First-principles data

[r²SCAN] TiCoCu (P4/nmm): density of states N(E) averaged over approximately EF ± 0.2 eV = 0.512 states/eV per atom, electron spin polarization in an energy window around EF = -37.00 %, largest local magnetic moment (spin contribution) = 1.406 μ_B
[r2SCAN+rVV10] tetragonal YSi2, ε_biax = +1% in the (110) plane, all other strains zero: density of states N(E) averaged over approximately EF ± 0.2 eV = 0.404 states/eV per atom
[TM] HfRh (#123), same cell size and shape as NbRh: density of states N(E) averaged over approximately EF ± 0.2 eV = 0.847 states/eV per atom, mean Fermi velocity ⟨vF⟩ = 6.035 10⁵ m/s
[GGA-PBEsol] Mg2CdY3Cu3 (#38), ε_biax = -2.25% in the (001) plane, all other strains zero: density of states N(E) averaged over approximately EF ± 0.2 eV = 0.776 states/eV per atom, ΔE vs. the undeformed cell = 10.91 meV atom⁻¹, mean biaxial stress (tension positive) = -3.970 GPa
[HSE06] LiMgPdPb (F-43m): density of states N(E) averaged over approximately EF ± 0.2 eV = 0.234 states/eV per atom, mean Fermi velocity ⟨vF⟩ = 11.27 10⁵ m/s, Hill-averaged shear modulus GH = 29.77 GPa, Young's modulus (Voigt–Reuss–Hill average) = 77.81 GPa, elastic tensor component C11 = 84.16 GPa, elastic tensor component C12 = 58.53 GPa
[r2SCAN+D3(BJ)] LaZnGa (#194): density of states N(E) averaged over approximately EF ± 0.2 eV = 0.523 states/eV per atom
[r²SCAN] CaScSeS (#160), same cell size and shape as CaYSeS: density of states N(E) averaged over approximately EF ± 0.2 eV = 0.527 states/eV per atom, mean Fermi velocity ⟨vF⟩ = 4.105 10⁵ m/s
[r²SCAN] Sc4RuCo (P4/mmm), +1% biaxial strain in the (001) plane: density of states N(E) averaged over approximately EF ± 0.2 eV = 0.374 states/eV per atom, electron spin polarization in an energy window around EF = 62.86 %, largest local magnetic moment (spin contribution) = 1.345 μ_B